DFT results

Q: What does rev-vdW-DF2 give for the band of the bend of OH bonded to Hf and Si (mixed with the Si-O stretch of OH bonded to Si; bend of OH bonded to Si; the higher in wavenumber of 2 such; 2 modes per cell) at the reacting site before the step Hf-O-H* + InMe3 → Hf-O-InMe2* + CH4 (earlier: HfCl4 binds at O-H and loses Cl as HCl, then H2O replaces the grafted group's Cl with OH, releasing HCl (three times)) on hydroxylated α-cristobalite SiO<sub>2</sub>(101) (single silanols, 4.9 OH/nm²) (1.6 nm² per periodic cell) (remark: such values missed their lab check in r2SCAN+rVV10)?
A: The harmonic wavenumber (intensity-weighted mean) is 980 cm-1.